HSE06 predicts that hexagonal Ge1 Hf2 N1 (P6$_3$/mmc) (under biaxial strain of +2.4% in the (0001) plane) has a V/N of 15.6 Å^3/atom.